Simulation summary

Compound, Space group, Theory, "Energy of mixing ΔE_mix (reference states: In4AsSb3 and In4PSb3, both in space group Amm2) [meV atom⁻¹]"
In8AsPSb6, Imm2, WC, 0.148